Calculated properties

Within r2SCAN, C substituting for Si close to the interface between SiO₂ and 4H-SiC(112̄0) (d = 2.1 Å from interface 2 into a-SiO₂, local coordination 4 × O) (remark: one site in one model; shallow levels aren't counted; includes a wider rearrangement of the stack; its rebonding leaves an atom further out short of a bond; involves a charge that breaks a bond of the interface's own; its depth differs with its charge) is found to have a stable charge with the Fermi level at the VBM of 4H-SiC of 2 e and a stable charge with the Fermi level at the CBM of 4H-SiC of -2 e.